When a freestanding sheet of FeMn2O6 (Cmce, orthorhombic) (1-layer-thick film) is calculated with PBE+D3(BJ) (remark: not the ground state), the mean nearest-neighbour distance is 1.905 Å, the geometric thickness (center to center of the outermost atoms) is 1.931 Å and the unit-cell edge length a is 4.942 Å.

When the GdKOSe(11-20) surface (R3m, rhombohedral) (t_film = 5.8 Å) is calculated with PBE, the CBM depth below vacuum is 2.5 eV.